DFT results

- orthorhombic HgN2Si (No. 33), (011) surface: r2SCAN (remark: may be polar) γ_surf 1.63 J/m2
- orthorhombic O3VY (No. 62), (201) surface: r2SCAN (remark: may be polar) γ_surf 1.60 J/m2
- tetragonal ordered InSb0.5As0.5 (No. 115), (113) surface: r2SCAN γ_surf 0.57 J/m2
- Pd4Cu5Sb (P-1), (01-1) surface: r2SCAN γ_surf 1.31 J/m2
- tetragonal CoGa8Zr2 (No. 123), (101) surface, spin polarisation off: r2SCAN γ_surf 1.21 J/m2
- orthorhombic HfIrZn (No. 63), (041) surface: r2SCAN γ_surf 1.99 J/m2
- Ta3SiN2 (P63/mmc), (20-23) surface: r2SCAN (remark: perhaps lowered by a distortion) γ_surf 1.40 J/m2
- orthorhombic Ga2O4Sr (No. 62), (100) surface: r2SCAN γ_surf 1.04 J/m2
- orthorhombic Ba2O7U2 (No. 74), (100) surface: r2SCAN (remark: may be polar) γ_surf 1.04 J/m2
- rhombohedral La3O3Se (No. 148), (11-26) surface: r2SCAN γ_surf 0.79 J/m2
- rhombohedral Ca3F2Nb4O12 (No. 166), (11-23) surface: r2SCAN γ_surf 1.02 J/m2
- trigonal Hf2N3Y (No. 164), (0001) surface: r2SCAN γ_surf 2.24 J/m2
- wurtzite SeZn (No. 186), (10-10) surface: r2SCAN+rVV10 γ_surf 0.51 J/m2 [experiment: SeZn (F-43m): surface energy = 0.6 J/m² ((110) face, fracture energy, fracture experiments)]
- MgB9N (R-3m), (20-25) surface: r2SCAN γ_surf 3.10 J/m2
- La4ThBi5 (I4/m), (001) surface: r2SCAN+rVV10 γ_surf 0.67 J/m2
- orthorhombic DyNi4Si (No. 65), (131) surface, spin polarisation off: r2SCAN γ_surf 2.00 J/m2